First-principles data

Formula  Space group  Functional  Remark  net spin moment [μB/atom]
CuMnO2  C2/m  PBE+U  in its own antiferromagnetic order  0.0